First-principles data

[rVV10] antiperovskite Sc₃AlN, neutral Al-on-N antisite, 40 atoms per supercell: density of states within about 0.4 eV of the Fermi level = 0.479 states/eV per atom
[DFT (PBE)] cupric bromide, neutral missing Cu atom in a sheet, 36 atoms per supercell (remark: doubtful: the cells may be in different spin or electronic states, so their differences needn't come from the stated change): density of states within about 0.4 eV of the Fermi level = 0.750 states/eV per atom
[DFT (PBE)] AgW₃ in Fm-3m: density of states within about 0.4 eV of the Fermi level = 0.990 states/eV per atom
[r2SCAN meta-GGA] palladium ditelluride in P-3m1: density of states within about 0.4 eV of the Fermi level = 0.439 states/eV per atom
[DFT (PBE)] ordered TiNiSi₀.₇₅Ge₀.₂₅ in Pm: density of states within about 0.4 eV of the Fermi level = 0.568 states/eV per atom, energy of mixing from TiNiGe and TiNiSi in the Pnma structure = 0.009 meV/atom
[r2SCAN meta-GGA] ordered LiMg₀.₇₅Cd₀.₂₅ in R-3m, substitutional Cu impurity at the Mg site (8-fold site), 1 out of 12: density of states within about 0.4 eV of the Fermi level = 0.348 states/eV per atom
[DFT (PBEsol)] Zr₆AlSiC₄ in P-6m2, neutral missing Zr atom (site 2 of 3), 36 atoms per supercell: density of states within about 0.4 eV of the Fermi level = 0.305 states/eV per atom
[GFN1-xTB (tight binding)] rock-salt germanium carbide in Fm-3m: density of states within about 0.4 eV of the Fermi level = 0.378 states/eV per atom, shear modulus (Hill average) = 112.6 GPa, Young's modulus (Hill average) = 277.1 GPa, elastic constant C11 = 315.2 GPa, elastic constant C12 = 98.89 GPa, elastic constant C44 = 115.7 GPa